Simulation summary

BaCuSi2P3 (P21/m), Sr substituting for Ba, 1 in 6 / rev-vdW-DF2 (remark: doubtful: it includes the strain energy of another functional's geometry) / substitution energy: 0.4 eV
InHgTlCl6 (P312, no. 149), Li_i^× center, 27 atoms per supercell / mBJ (remark: doubtful) / net spin moment of the cell: 1 μB / largest spin moment on one atom: 0.172 μB
Ta3WMo2N4 (P4mm) / MS-PBEl / density of states within about 0.4 eV of the Fermi level: 0.313 states/eV per atom
Cu2ZnSiSTe3 (Cm), Sb substituting for Te (site 1 of 2), 1 in 12 / PET-OMat-S (machine-learned potential) / substitution energy: 0.8 eV